DFT results

With r²SCAN+rVV10, we obtain for H2 adsorbed on amorphous HfO2 surface with OH groups at a density of 6.7 nm⁻², following the adsorption step Ru(DMBD)(CO)3 → Ru(DMBD)(CO)2* + CO (lateral cell area: 1.19 nm²) (remark: one patch of a glass that a learned potential made; the precursor's own reaction is doubtful) a minimum interatomic distance between H of the adsorbed molecule and Hf of the substrate surface of 2.85 Å.